* As1 Nb1 in I4_1md, isolated [100] nanowire with a diameter of 1.02 nm, made, 16-atom Nb8As8 repeat unit: DFT-r2SCAN (remark: this method missed its lab check on elements' work functions; partly reconstructed from the ideal cut; magnetic here, unlike the bulk, perhaps spuriously) workfunction ϕ 4.22 eV
* gas-phase dissociative ionization e⁻ + MoMeF → MoF + CH3⁺ + 2 e⁻: ωB97M-V//ωB97X-D3(BJ) (remark: not checked against measurements) Eth (thermochemical, 0 K) 12.17 eV